We ran optB86b-vdW on C40 VSi2 in P6222, #180 (remark: doubtful: it includes the strain energy of another functional's geometry) and found that its energy relative to the P6422 phase is 0.01 meV atom⁻¹. When TiO2 in P3221, #154 is calculated with PBE+U (remark: doubtful: it includes the strain energy of another functional's geometry), the energy relative to the P6422 phase is 0.01 meV atom⁻¹. We ran PBE+D3 on low quartz (SiO2) (remark: doubtful: it includes the strain energy of another functional's geometry) and found that its energy relative to the P6422 phase is -29.57 meV atom⁻¹.